Computed values

Heusler TiFe2Sn (space group Fm-3m), -0.5% biaxial strain in the (001) plane by PET-OMAD-S (machine-learned potential) → ΔE vs. the undeformed cell 0.751 meV/atom, average in-plane stress (tensile positive) -1.791 GPa
Cu2SSe (space group P3m1), +2% biaxial strain in the (0001) plane by PET-OMat-S (machine-learned potential) → ΔE vs. the undeformed cell 8.067 meV/atom, average in-plane stress (tensile positive) 3.373 GPa
Cu2NF (space group P-4m2), -2.4% biaxial strain in the (001) plane, other dimensions held by DFT-PBE (remark: doubtful) → ΔE vs. the undeformed cell 9.754 meV/atom
CdZnSSe (space group Pmc2_1), +2.4% uniaxial strain along [010] by Stillinger-Weber (force field) → ΔE vs. the undeformed cell 3.961 meV/atom, uniaxial tensile stress (negative in compression) 2.236 GPa
H3TeCCl3 (space group P2_1/c), +2% uniaxial strain along [010], other dimensions held by PET-MAD-S 1.6+D3(BJ) (machine-learned potential) → ΔE vs. the undeformed cell 0.289 meV/atom, uniaxial tensile stress (negative in compression) 0.196 GPa
CrCTe (space group Pmn21), -1% biaxial strain in the (010) plane by MACE-MPA-0 (machine-learned potential) (remark: doubtful: it relaxed to a cell whose proportions differ from the given one's by over 8%) → ΔE vs. the undeformed cell 1.102 meV/atom, average in-plane stress (tensile positive) -1.183 GPa
CdZn4Te5 (space group I-4m2), +0.5% biaxial strain in the (001) plane by DFT-PBE → ΔE vs. the undeformed cell 0.202 meV/atom, average in-plane stress (tensile positive) 0.273 GPa
tetragonal trizinc diphosphide, -1% biaxial strain in the (001) plane by DFT-PBEsol → ΔE vs. the undeformed cell 1.511 meV/atom, average in-plane stress (tensile positive) -1.167 GPa
ordered Sn0.2Ge0.4Si0.4 (space group Cm), -1% biaxial strain in the (100) plane by GFN1-xTB (tight binding) → ΔE vs. the undeformed cell 1.986 meV/atom, average in-plane stress (tensile positive) -1.307 GPa
ordered W0.8Mo0.2 (space group R-3m), +2% biaxial strain in the (0001) plane by PET-OMAD-S (machine-learned potential) → ΔE vs. the undeformed cell 17.38 meV/atom, average in-plane stress (tensile positive) 8.823 GPa
MgSO (space group R3m), -0.8% biaxial strain in the (0001) plane by CHGNet 0.3.0 (machine-learned potential) → ΔE vs. the undeformed cell 0.481 meV/atom, average in-plane stress (tensile positive) -0.695 GPa
tungsten molybdenum silicide W2MoSi6 (space group C222), +1.5% uniaxial strain along [100], other dimensions held by DFT-PBEsol → ΔE vs. the undeformed cell 3.967 meV/atom, uniaxial tensile stress (negative in compression) 6.330 GPa
ordered CoGe0.5Si0.5 (space group P2_1), -1.2% uniaxial strain along [001] by DFT-r2SCAN → ΔE vs. the undeformed cell 1.338 meV/atom, uniaxial tensile stress (negative in compression) -3.207 GPa
α-cobalt metal, +1.6% biaxial strain in the (0001) plane by PET-OMat-S (machine-learned potential) → ΔE vs. the undeformed cell 6.112 meV/atom, average in-plane stress (tensile positive) 5.569 GPa
Sr2HfRuO6 (space group C2/m), +1% biaxial strain in the (001) plane by MACE-MPA-0 (machine-learned potential) → ΔE vs. the undeformed cell 1.880 meV/atom, average in-plane stress (tensile positive) 2.269 GPa
tetragonal PbTiO3 (space group P4mm), +1.6% uniaxial strain along [001] by DFT-r2SCAN (remark: doubtful: it relaxed to a cell whose proportions differ from the given one's by over 8%) → ΔE vs. the undeformed cell 0.034 meV/atom, uniaxial tensile stress (negative in compression) 0.218 GPa
InGaAlP3 (space group P3m1), +3% biaxial strain in the (0001) plane by DFT-r2SCAN → ΔE vs. the undeformed cell 20.70 meV/atom, average in-plane stress (tensile positive) 4.768 GPa
platinic oxide (PtO2), 2D sheet, +1.6% biaxial strain in its plane by DFT-PBEsol → ΔE vs. the undeformed cell 7.422 meV/atom, average in-plane stress σ2D (+ tensile, − compressive) 2.801 N/m
Si2CGe (space group P3m1), +1% biaxial strain in the (0001) plane, other dimensions held by PET-OMat-S (machine-learned potential) → ΔE vs. the undeformed cell 1.900 meV/atom, average in-plane stress (tensile positive) 1.941 GPa
silicon(IV) oxide (SiO2) (space group C2), +2% biaxial strain in the (001) plane, other dimensions held by CHGNet 0.3.0+D3(BJ) (machine-learned potential) → ΔE vs. the undeformed cell 5.018 meV/atom, average in-plane stress (tensile positive) 2.373 GPa
ordered In0.5Ga0.5N (space group Cm), -0.75% biaxial strain in the (010) plane by GFN1-xTB (tight binding) → ΔE vs. the undeformed cell 0.852 meV/atom, average in-plane stress (tensile positive) -1.222 GPa
Be (space group P63/mmc), +1.6% biaxial strain in the (0001) plane, other dimensions held by PET-MAD-S 1.6 (machine-learned potential) → ΔE vs. the undeformed cell 4.056 meV/atom, average in-plane stress (tensile positive) 4.995 GPa
potassium lanthanum titanium oxide KLaTi2O6 (space group P4/mmm), +1% biaxial strain in the (001) plane by PET-OMAD-S (machine-learned potential) → ΔE vs. the undeformed cell -0.238 meV/atom, average in-plane stress (tensile positive) 3.262 GPa
NbV2In intermetallic (space group Ama2), +1.5% biaxial strain in the (001) plane by PET-OMat-S (machine-learned potential) → ΔE vs. the undeformed cell 3.722 meV/atom, average in-plane stress (tensile positive) 2.188 GPa
beta-tritin tetranitride, +3% biaxial strain in the (0001) plane by DFT-PBE → ΔE vs. the undeformed cell 19.08 meV/atom, average in-plane stress (tensile positive) 6.071 GPa
Fe2Co3PdNi2 intermetallic (space group Pmm2), +1.2% shear strain between [001] and [010] by EAM (force field) → ΔE vs. the undeformed cell 0.508 meV/atom, shear stress τ 1.157 GPa
orthorhombic Sb2Se3 (space group Pnma), -2.25% biaxial strain in the (100) plane, other dimensions held by rev-vdW-DF2 → ΔE vs. the undeformed cell 8.897 meV/atom, average in-plane stress (tensile positive) -2.383 GPa
MoSSe, 2D sheet, -1% biaxial strain in its plane by DFT-PBE → ΔE vs. the undeformed cell 3.092 meV/atom, average in-plane stress σ2D (+ tensile, − compressive) -1.542 N/m
vanadium titanium aluminum carbide V3Ti3Al2C4 (space group P3m1), +1.5% shear strain between [0001] and [1-100] by MACE-MPA-0 (machine-learned potential) → ΔE vs. the undeformed cell 1.058 meV/atom, shear stress τ 1.908 GPa
Y2Sc2InN5 (space group I4/mmm), +1% biaxial strain in the (001) plane by SevenNet-l3i5 (machine-learned potential) → ΔE vs. the undeformed cell 2.626 meV/atom, average in-plane stress (tensile positive) 3.101 GPa
Rh3Si2 (space group P-3m1), +3% biaxial strain in the (10-10) plane by MACE-MPA-0 (machine-learned potential) → ΔE vs. the undeformed cell 21.60 meV/atom, average in-plane stress (tensile positive) 7.744 GPa
ordered ZnS0.5Te0.5 (space group P-4m2), -3% biaxial strain in the (001) plane, other dimensions held by Stillinger-Weber (force field) → ΔE vs. the undeformed cell 33.72 meV/atom, average in-plane stress (tensile positive) -8.162 GPa